Computed values

* fluorinated bixbyite In2O3(111), with 3.4 F per nm², reaction In(en)* + 3 F* → In vacancy + InF3(en)(g) (en = ethylenediamine) at a top In atom (originally bonded to 3 O and 3 F), 1.78 nm² cell: ωB97M-V//r²SCAN+rVV10 (remark: not checked against measurements) desorption energy (E_des) of the etch product 6.12 eV
* (100) HfF₄ with one additional HfF₄ unit, reaction Hf(NMe2)2* + 2 F* → HfF2(NMe2)2(g) at the added Hf atom (originally bonded to 6 F), A = 1.52 nm² per surface cell: HSE06-D3(BJ)//r²SCAN+rVV10 (remark: not checked against measurements) desorption energy (E_des) of the etch product 2.06 eV
* fluorinated monoclinic ZrO2(-111), with 18.0 F per nm², reaction ZrI3* + F* → Zr vacancy + ZrFI3(g) at a top Zr atom (originally bonded to 6 F; already out on the surface, 6.4 Å from its lattice site), in a rebuilt form of the surface, 1.33 nm² cell: r²SCAN+rVV10 (remark: not checked against measurements; the surface has many rebuilt forms, and lower ones may exist; the surface is metastable, as it has a lower form) desorption energy (E_des) of the etch product 2.37 eV
* SnF4(001), reaction Sn(NH2)3* + F* → Sn vacancy + SnF(NH2)3(g) at a top Sn atom (originally bonded to 6 F), 1.65 nm² cell: ωB97M-V//r²SCAN+rVV10 (remark: not checked against measurements) desorption energy (E_des) of the etch product 5.38 eV
* α-AlF3(01-12) at its sixfold site, reaction Al(NH2)2* + F* → Al vacancy + AlF(NH2)2(g) at a top Al atom (originally bonded to 6 F), 1.92 nm² cell: ωB97M-V//r²SCAN+rVV10 (remark: not checked against measurements) desorption energy (E_des) of the etch product 6.37 eV
* β-ZrF₄(100) plus one ZrF₄ formula unit, reaction Zr(CH3COO)4* → Zr(CH3COO)4(g) at the added Zr atom (originally bonded to 6 F), A = 1.54 nm² per surface cell: ωB97M-V//r²SCAN+rVV10 (remark: not checked against measurements; a state may be metastable) desorption energy (E_des) of the etch product 3.93 eV
* amorphous GaF₃ (a-GaF₃), reaction Ga(HCOO)* + 2 F* → Ga vacancy + GaF2(HCOO)(g) at a top Ga atom (originally bonded to 5 F), A = 1.39 nm² per surface cell: ωB97M-V//r²SCAN+rVV10 (remark: not checked against measurements; one site of one small amorphous model) desorption energy (E_des) of the etch product 2.97 eV
* ScF3(100) at its fivefold site, reaction Sc(acnac)3* → Sc vacancy + Sc(acnac)3(g) (acnac = 4-iminopent-2-en-2-olate) at a top Sc atom (originally bonded to 5 F), 1.62 nm² cell: r²SCAN+rVV10 (remark: not checked against measurements; a state may be metastable; crowded by its periodic images; includes a rearrangement of the surface; the vacancy's form may be peculiar to r2SCAN+rVV10) desorption energy (E_des) of the etch product 4.18 eV